DFT results

When cobalt replacing tungsten in tetragonal WSi2 (I4/mmm) is calculated with RPBE + defect scattering theory (remark: not checked against measurements; only the initial slope, as a whole at.% may add far less; may not be converged with the cell's size; it's magnetic in only some functionals), the direction-averaged residual resistivity per atomic percent in the dilute limit is 89.2 μΩ cm per at.%. We ran r2SCAN+rVV10 on tBuCOOH adsorbed on amorphous SiO2 with 2.1 OSiMe3 and 2.1 OH per nm² (coverage 0.69 per nm², intact) (remark: distant slab atoms move, so it may depend on the cell's size; one small patch, and a learned potential made the glass; the surface is metastable, as it has a lower form; at best metastable, as a reacted form is lower in r2SCAN+rVV10) and found that its length of the shortest O-H···O H-bond, measured from the surface H atom to the acceptor is 1.62 Å, its largest Δd(C-O) on adsorption is -0.040 Å and its largest Δd(O-H) on adsorption is 0.033 Å. We ran GGA-PBEsol on in-plane diffusion of Ge in the Σ = 7 (321)[-111] symmetric tilt grain boundary of Au (fcc) (remark: the same calculation in r2SCAN missed its lab check; may depend on the cell's width) and found that its activation energy for migration of the Ge interstitial or interstitialcy along [-111] is 0.63 eV and its activation energy for migration of the Ge interstitial or interstitialcy along [1-45] is 0.82 eV. We ran HSE on Si on Zr's site in HfZrO4 (P-1) (an ordered alloy, with the pure elements as reservoirs) (remark: a hybrid suits this metal reservoir poorly; not checked against measurements) and found that its formation energy (E_F = E_g/2) is 4.66 eV, its lowest-formation-energy charge state at midgap is 0.00 e, its defect formation energy ΔH_D,q (q = +4, E_F = E_V) is 0.95 eV, its defect formation energy ΔH_D,q (q = +2, E_F = E_V) is 2.20 eV, its defect formation energy ΔH_D,q (q = 0, E_F = E_V) is 4.66 eV and its defect formation energy ΔH_D,q (q = -1, E_F = E_V) is 9.37 eV. We ran r2SCAN+rVV10//rev-vdW-DF2 on monoclinic MoO2Br2 (Cc) (remark: not checked against measurements; has imaginary modes) and found that its harmonic enthalpy of formation at 298 K from solid Mo, O2 gas at 1 bar and Br2 gas at 1 bar is -1.529 eV/atom. We ran ωB97M-V/SMD//B3LYP-D4 on the aqueous cleavage of the Si-B bond of SiH2(OH)-BH3⁻ (a cluster model of boron-doped silicon) by water (adduct-free direct route in pure H₂O, 3 explicit waters in addition to the reactants) (remark: this method missed its lab check) and found that its reactant complex (RC) electronic energy relative to infinitely separated reactants is -31.3 kJ/mol, its electronic energy of the first transition state relative to the separated reactants (H transfer) is 104.7 kJ/mol, its electronic energy of the intermediate relative to the separated reactants (with the bond whole) is -0.8 kJ/mol, its electronic energy of the second transition state relative to the separated reactants (Si-O forms and Si-B breaks) is 6.3 kJ/mol and its electronic energy of the product complex relative to the isolated reactants is -124.3 kJ/mol. When electron-impact ion-pair formation from gas-phase HfCl(NH2)3 giving Hf(NH2)3⁺ and Cl⁻ is calculated with ωB97M-V//ωB97X-D3(BJ) (remark: not checked against measurements), the 0 K thermochemical threshold energy is 7.73 eV. We ran ωB97M(2)//PBE0-D3(BJ) on the gas-phase reaction MoO2HBr → MoO2 + HBr (remark: not checked against measurements) and found that its ΔH(298 K) of reaction is 323.4 kJ/mol. We ran ωB97X-D3(BJ) on gaseous TaI5 (name: tantalum pentaiodide) and found that its ZPE correction is 0.092 eV, its harmonic frequency of the softest vibrational mode is 21 1/cm and its highest vibrational frequency in the harmonic approximation is 237 1/cm. When the gas-phase dissociation Mo(NtBu)Br⁻ → MoBr + NtBu⁻ is calculated with ωB97M-V//ωB97X-D3(BJ) (remark: not checked against measurements), the dissociation energy at 0 K is 5.58 eV. We ran scalar-relativistic LDA on a pair of neutral Ti and Co atoms in vacuum (state: lowest found, energy reference: free atoms) (remark: not checked against measurements) and found that its V(r = 0.2 Å) is 10968.4 eV, its V(r = 0.25 Å) is 6687.2 eV, its V(r = 0.3 Å) is 4276.1 eV, its V(r = 0.35 Å) is 2874.5 eV, its V(r = 0.4 Å) is 2026.0 eV and its V(r = 0.45 Å) is 1475.6 eV. We ran HISS + one-dimensional multiphonon theory with HSE06 coupling on the oxygen vacancy in cubic Y2O3 (Ia-3) (μ_tot(q = +2) = 0 μB, μ_tot(q = +1) = 1 μB) (remark: other routes probably dominate; such values missed their lab check badly, and real capture can be far faster) and found that its electron capture cross section by direct multiphonon emission at 300 K for the defect in charge state +2 is 1.6e-19 cm². We ran PBEsol ΔSCF on r2SCAN+rVV10 geometries on a C atom (bonded to 3 H and C, and to Ti of the surface) of intact adsorbed AlEt3 on clean C54 TiSi2(001) surface (areal coverage of 0.64 per square nanometer) (remark: its lab check passed, but had no case like this; the thin slab distorts; the surface is metastable, as it has a lower form) and found that its C 1s binding energy (referenced to the Fermi level, calibrated to one measured line) is 284.89 eV. We ran r2SCAN+rVV10//rev-vdW-DF2 on the reaction Ru(CH2CHCHCH2)(PhEt)(g) + 16 CH3CH2OH(g) → Ru(s) + 16 CH3CHO(g) + 12 CH4(g) (PhEt: ethylbenzene) (remark: this method missed its lab check, putting depositions too far uphill) and found that its electronic reaction energy ΔE_r is 1.85 eV, its reaction Gibbs energy at 200 °C with all gaseous species at partial pressures of 1 bar is -8.22 eV, its reaction Gibbs energy at 300 °C with all gaseous species at partial pressures of 1 bar is -9.92 eV and its reaction Gibbs energy at 400 °C with all gaseous species at partial pressures of 1 bar is -11.60 eV. We ran DD-RSH-CAM on substitutional gallium in cubic C (Fd-3m) and found that its Ga–C nearest-neighbour bond length for charge +1 is 1.77 Å, its off-centre displacement of the Ga atom at charge +1 is 0.04 Å, its Ga–C nearest-neighbour bond length for charge 0 is 1.77 Å, its off-centre displacement of the Ga atom at charge 0 is 0.03 Å, its Ga–C nearest-neighbour bond length for charge -1 is 1.78 Å and its off-centre displacement of the Ga atom at charge -1 is 0.00 Å. We ran r2SCAN+rVV10 on Si(111) terminated with 1 ML Cl (one per top Si atom) and carrying an extra 6.9 Cl/nm² (1.15 nm² supercell) (remark: a rebuilt layer, which a real surface needn't reach) and found that its initial mean Bader charge on lifted surface Si with 1 bonds to added Cl is 0.38 e, its mean q_Bader(Si) after modification, lifted surface Si bonded to 1 added Cl atoms is 1.57 e, its average length of the intact Si–Si back bonds before surface modification, for a lifted surface Si that binds 1 added Cl is 2.349 Å and its mean length after the modification step of the back bonds to silicon that remain intact, at a lifted surface silicon atom bonded to 1 of the added chlorine atoms is 2.407 Å. When interstitial Zn in rhombohedral Sb2Te3 (R-3m) (with the pure elements as reservoirs) is calculated with rev-vdW-DF2 with HSE06 band edges (remark: an unsure finite-size correction; a lower state may be missing; not checked against measurements), the formation energy (E_F = E_g/2) is 0.62 eV and the lowest-formation-energy charge state at midgap is 2 e. When an O atom (neighbours Zn at 2.05 Å (which has 4 O), In at 2.07 Å (6 O), In at 2.12 Å (6 O)) in a-InGaZnO (In:Ga:Zn = 4:1:1) (defect-free, melt-quenched sample 4, broadened by 1 eV, energy scale aligned to the experimental peak of ZnO) is calculated with r2SCAN with half a core hole (remark: not checked against measurements; a learned potential made the glass), the O K-edge XAS peak cross-section (1st of 4 peaks) is 1.39 Mb, the cross section at the 2nd of 4 maxima in the O K-edge NEXAFS is 0.65 Mb, the O K-edge XANES intensity at the top of peak 3 of 4 (as a cross section) is 0.65 Mb and the O K-edge absorption cross section at the 4th of 4 peaks is 0.62 Mb. We ran r²SCAN on an O atom (neighbours Ga at 1.93 Å (which has 5 O), In at 2.11 Å (6 O), In at 2.18 Å (5 O); 1.87 Å from the defect) at an O vacancy (charge +2; the missing O was bonded to 3 In and 1 Ga; nearest metals Ga at 2.1 Å, In at 2.2 Å, In at 2.6 Å, In at 2.6 Å and Ga at 3.3 Å) in amorphous indium-gallium oxide (2:1 In:Ga) (remark: not checked against measurements; a learned potential made the glass; without the cell's charged background, about 0.2 eV higher per unit of positive charge; with the core hole its sign may differ) and found that its O 1s binding energy shift without final-state effects, relative to the O average in the defect-free film is 0.62 eV and its defect-induced initial-state shift in the O 1s binding energy of the same atom is 0.81 eV. We ran r2SCAN+rVV10 + spin-orbit coupling on As on Se's site in free-standing monolayer 1T-ZrSe2 (remark: depends on the cell's size; one charge is never the lowest in HSE06 (negative U); such values missed their lab check) and found that its E(+/0) - E_VBM is -0.39 eV, its E_CBM - E(+/0) is 1.08 eV and its (+1/0) charge transition level relative to the vacuum level is -6.22 eV. When a surface Al atom (bonded to 6 Ni and 4 Al, and to O of the adsorbate; 0.1 Å above the adsorbate-free surface's top heavy atom; one of 2 alike) beside intact adsorbed SO2 on pristine NiAl (110) facet (areal coverage of 1.08 per square nanometer) is calculated with PBEsol ΔSCF on r2SCAN+rVV10 geometries (remark: its lab check passed, but had no case like this; its calibration, in a metal, may not carry over), the Al 2p3/2 binding energy (referenced to the Fermi level, calibrated to one measured line) is 72.82 eV. We ran LAK on r2SCAN geometries on a Ga atom (bonded to 4 O; 3.91 Å from the defect) at an O vacancy holding two H (charge +2; as one H on metal and a hydroxyl; the missing O was bonded to 2 Ga and 2 Zn; nearest metals Ga at 1.8 Å, Ga at 1.9 Å, Zn at 2.6 Å, Zn at 3.4 Å and Zn at 3.6 Å) in InGaZnO4 (amorphous, low density, 5.24 g/cm³) (remark: such values missed their lab check; a learned potential made the glass; includes a lasting rearrangement of the glass) and found that its ⁷¹Ga quadrupole coupling constant (C_Q) is 17.1 MHz. When the breaking of the silicon-silicon bond in Si(OH)3-SiH3 (a molecular model of silicon) by liquid water (2 additional explicit water molecules, pure water, associative mechanism) is calculated with ωB97M-V/SMD//B3LYP-D4 (remark: this method missed its lab check), the reactant complex (RC) electronic energy relative to infinitely separated reactants is -43.0 kJ/mol, the TS1 electronic energy relative to infinitely separated reactants (Si-O bond forming, 2 H transfers) is 34.6 kJ/mol, the first-intermediate (adduct) electronic energy relative to the free reactants is 33.4 kJ/mol, the electronic energy of TS2 (H transfer) relative to the separated reactants is 33.4 kJ/mol, the electronic energy of the second intermediate (adduct) relative to the isolated reactants is 6.4 kJ/mol and the electronic energy of the third transition state relative to the separated reactants (Si-Si breaks) is 59.7 kJ/mol. When sigma-5 (210)[001] symmetric tilt grain boundary in fcc Rh with Mg impurity (1 solute atom per 0.81 nm²) is calculated with RPBE (remark: the same calculation in r2SCAN missed its lab check), the lowest segregation energy, referenced to a substitutional site in bulk Rh (negative values favour segregation) is -0.47 eV.